{"formula": "unpassivated clean InN(10-10) surface", "case": "reaction AlCH3(g) → AlCH3* (adsorption of a growth species), 1.61 nm² simulation cell", "xc": "RPBE//r2SCAN+rVV10", "remark": "not checked against measurements", "ΔE_ads (negative when energetically favorable) [eV]": -3.54}
{"formula": "one Ar atom on free-standing graphene with a 16-atom hole (four rings, fused as in pyrene) whose 10 rim atoms are replaced by O", "xc": "HSE06-D3(BJ) on r2SCAN+rVV10 geometries", "remark": "r2SCAN+rVV10 missed its lab check on the few such cases measured", "ΔE_ads in the physisorption well (negative when bound) [eV]": -0.080}
{"formula": "atomic Si on the Al-terminated γ-TiAl(110) surface", "case": "indices of the four-atom cell, 1.5 Si atoms/nm², most stable site", "xc": "r2SCAN+rVV10 on rescaled rev-vdW-DF2 geometries", "remark": "the same calculation in rev-vdW-DF2 missed its lab check on pure metals; the slab may have a lower magnetic state; metastable, as a structure with a displaced host atom lies lower", "adsorption energy of Si referenced to solid Si, negative if exothermic [eV]": 0.11}
{"formula": "one Kr atom on free-standing monolayer 1H-MoS2 with a hole of one ring (three Mo and three S columns)", "xc": "RPBE-D3(0) on r2SCAN+rVV10 geometries", "remark": "r2SCAN+rVV10 missed its lab check on the few such cases measured; the empty sheet may be in a higher spin state", "ΔE_ads in the physisorption well (negative when bound) [eV]": -0.360}